Calculated properties

harmonic transition-state theory on rev-vdW-DF2 run on reaction Ru(acac)2(CO)* → Ru(acac)(CO)* + acac* on Ru(0001), acac: acetylacetonate (remark: this method missed its lab check on barriers) finished: log10(k_f/s⁻¹) at 200 °C = 7.8, log10(k_f/s⁻¹) at 300 °C = 8.7, log10(k_f/s⁻¹) at 400 °C = 9.3, log10 of the reverse rate constant in s⁻¹ at 300 °C, per site at unit coverages = 7.3
harmonic transition-state theory on RPBE//rev-vdW-DF2 run on surface reaction MoO(NH2)Cl3(ads) → MoOCl3(ads) + NH2(ads) on Mo/N-terminated β-Mo2N(001) finished: log10(k_f/s⁻¹) at 200 °C = 4.2, log10(k_f/s⁻¹) at 300 °C = 5.8, log10(k_f/s⁻¹) at 400 °C = 6.9, log10 of the reverse rate constant in s⁻¹ at 300 °C, per site at unit coverages = 5.8
harmonic transition-state theory on rev-vdW-DF2 run on the reaction CH3CH(CH3)CH3* → CH3C(CH3)CH3* + H* on Ru/Si-terminated CsCl-type RuSi(110) (remark: this method missed its lab check on barriers) finished: log10(k_f/s⁻¹) at 200 °C = -0.4, log10(k_f/s⁻¹) at 300 °C = 1.8, log10(k_f/s⁻¹) at 400 °C = 3.3, log10 of the reverse rate constant in s⁻¹ at 300 °C, per site at unit coverages = 7.5, base-10 logarithm of the reactive sticking coefficient at 300 °C = -9.6
harmonic transition-state theory on optB88-vdW//rev-vdW-DF2 run on the reaction Mo(N(CH3)2)4* + H* → Mo(N(CH3)2)3* + HN(CH3)2* on Mo(321) (remark: the same calculation in rev-vdW-DF2 missed its lab check on barriers; the barrier may be far too high, as the path may not begin at the reactant's lowest pose; only an estimate, as no saddle converged; further bonds break past the saddle) finished: log10 of the forward rate coefficient in s⁻¹ per surface site at 200 °C, for unit coverages of the reactants = 3.5, log10 of the forward rate coefficient in s⁻¹ per surface site at 300 °C, for unit coverages of the reactants = 5.1, log10 of the forward rate coefficient in s⁻¹ per surface site at 400 °C, for unit coverages of the reactants = 6.2, log10 of the reverse rate constant in s⁻¹ at 300 °C, per site at unit coverages = -3.1
harmonic transition-state theory on rev-vdW-DF2 run on NH3* + F* → NH2* + HF* on Ir(111) (remark: this method missed its lab check on barriers; a lower minimum lies just before the saddle) finished: log10 of the forward rate coefficient in s⁻¹ per surface site at 200 °C, for unit coverages of the reactants = 5.1, log10 of the forward rate coefficient in s⁻¹ per surface site at 300 °C, for unit coverages of the reactants = 6.6, log10 of the forward rate coefficient in s⁻¹ per surface site at 400 °C, for unit coverages of the reactants = 7.6
harmonic transition-state theory on rev-vdW-DF2 run on surface reaction SiCH3* → CH3* + Si* on the Si-terminated CoSi2(111) surface (remark: this method missed its lab check on barriers) finished: log10(k_f/s⁻¹) at 200 °C = -3.4, log10(k_f/s⁻¹) at 300 °C = -0.6, log10(k_f/s⁻¹) at 400 °C = 1.4, log10 of the reverse rate constant in s⁻¹ at 300 °C, per site at unit coverages = 2.8
harmonic transition-state theory on rev-vdW-DF2 run on reaction Al(CH3CH(CH2)CH3)3Cl* + Ni(tmeda)Cl* → Ni(CH3CH(CH2)CH3)(tmeda)Cl* + Al(CH3CH(CH2)CH3)2Cl* on Al/Ni-terminated NiAl(110), tmeda: tetramethylethylenediamine (remark: this method missed its lab check on barriers; only an estimate, as no saddle converged; further bonds break past the saddle) finished: log10 of the forward rate coefficient in s⁻¹ per surface site at 200 °C, for unit coverages of the reactants = -8.7, log10 of the forward rate coefficient in s⁻¹ per surface site at 300 °C, for unit coverages of the reactants = -4.8, log10 of the forward rate coefficient in s⁻¹ per surface site at 400 °C, for unit coverages of the reactants = -2.0, log10 of the reverse rate constant in s⁻¹ at 300 °C, per site at unit coverages = -2.7
harmonic transition-state theory on rev-vdW-DF2 run on dissociation of adsorbed CH2 into CH* and H* on Al-terminated Al3Ti(110) (remark: this method missed its lab check on barriers) finished: log10(k_f/s⁻¹) at 200 °C = 7.5, log10(k_f/s⁻¹) at 300 °C = 8.5, log10(k_f/s⁻¹) at 400 °C = 9.2, log10 of the reverse rate constant in s⁻¹ at 300 °C, per site at unit coverages = 10.1
harmonic transition-state theory on optB88-vdW//rev-vdW-DF2 run on the reaction CCHCC* → CHC* + C2* on Co(0001) (remark: the same calculation in rev-vdW-DF2 missed its lab check on barriers) finished: log10(k_f/s⁻¹) at 200 °C = 0.9, log10(k_f/s⁻¹) at 300 °C = 3.1, log10(k_f/s⁻¹) at 400 °C = 4.6, log10 of the reverse rate constant in s⁻¹ at 300 °C, per site at unit coverages = 4.5
harmonic transition-state theory on rev-vdW-DF2 run on Ta(NH)Cl5* → TaCl5* + NH* on the N-terminated ε-TaN(10-11) surface (remark: this method missed its lab check on barriers; further bonds break past the saddle) finished: log10(k_f/s⁻¹) at 200 °C = -3.8, log10(k_f/s⁻¹) at 300 °C = -0.7, log10(k_f/s⁻¹) at 400 °C = 1.4, log10 of the reverse rate constant in s⁻¹ at 300 °C, per site at unit coverages = -12.7
harmonic transition-state theory on RPBE//rev-vdW-DF2 run on the reaction Ti(N(CH3)2)2(HCl)(NH2)Cl* → Ti(N(CH3)2)2(NH2)Cl* + HCl* on N/Ti-terminated TiN(100) (remark: freeing the products takes more than this barrier; only an estimate, as no saddle converged; a reactant or product has no intact minimum) finished: log10(k_f/s⁻¹) at 200 °C = 13.0, log10(k_f/s⁻¹) at 300 °C = 13.1, log10(k_f/s⁻¹) at 400 °C = 13.1
harmonic transition-state theory on r²SCAN+rVV10//rev-vdW-DF2 run on reaction TiCpCl3* → TiCl3* + (Cp)* on Si-terminated C54-TiSi2(111) (remark: the same calculation in rev-vdW-DF2 missed its lab check on barriers; DFT didn't follow the whole path) finished: log10(k_f/s⁻¹) at 200 °C = 1.2, log10(k_f/s⁻¹) at 300 °C = 3.1, log10(k_f/s⁻¹) at 400 °C = 4.4, base-10 logarithm of the reactive sticking coefficient at 300 °C = -9.2
harmonic transition-state theory on r²SCAN+rVV10//rev-vdW-DF2 run on reaction RhCp(CO)2* + H* → Rh(CO)2* + CpH* on Rh(211) (remark: the same calculation in rev-vdW-DF2 missed its lab check on barriers; a bond is so stretched that an adsorbate may be little more than its pieces; the saddle is only one stage's, and another may be higher; DFT didn't follow the whole path; the slab's lower magnetic state isn't used) finished: log10 of the forward rate coefficient in s⁻¹ per surface site at 200 °C, for unit coverages of the reactants = 2.9, log10 of the forward rate coefficient in s⁻¹ per surface site at 300 °C, for unit coverages of the reactants = 4.6, log10 of the forward rate coefficient in s⁻¹ per surface site at 400 °C, for unit coverages of the reactants = 5.9
harmonic transition-state theory on optB88-vdW//rev-vdW-DF2 run on Ir–ligand bond scission on Al/Ir-terminated IrAl(110) (Ir(cyclo[CH2CH2CHCHCH2CHCHCH])* → Ir* + cyclo[CH2CH2CHCHCH2CHCHCH]*) (remark: the same calculation in rev-vdW-DF2 missed its lab check on barriers) finished: log10(k_f/s⁻¹) at 200 °C = -12.2, log10(k_f/s⁻¹) at 300 °C = -7.7, log10(k_f/s⁻¹) at 400 °C = -4.5, log10 of the reverse rate constant in s⁻¹ at 300 °C, per site at unit coverages = 3.8
harmonic transition-state theory on rev-vdW-DF2 run on decomposition SiHCl2* → SiHCl* + Cl* over MnP-structured RhSi (011), Si termination, axes b < a < c (remark: this method missed its lab check on barriers) finished: log10(k_f/s⁻¹) at 200 °C = 12.2, log10(k_f/s⁻¹) at 300 °C = 12.3, log10(k_f/s⁻¹) at 400 °C = 12.4, log10 of the reverse rate constant in s⁻¹ at 300 °C, per site at unit coverages = 9.7
harmonic transition-state theory on r²SCAN+rVV10//rev-vdW-DF2 run on the reaction Al(C2H5)2Cl* → Al(C2H5)2* + Cl* on Al/Co-terminated CoAl(110) (remark: the same calculation in rev-vdW-DF2 missed its lab check on barriers; the slab's lower magnetic state isn't used) finished: log10(k_f/s⁻¹) at 200 °C = 11.9, log10(k_f/s⁻¹) at 300 °C = 12.1, log10(k_f/s⁻¹) at 400 °C = 12.2, log10 of the reverse rate constant in s⁻¹ at 300 °C, per site at unit coverages = 8.4, base-10 logarithm of the reactive sticking coefficient at 300 °C = 0.0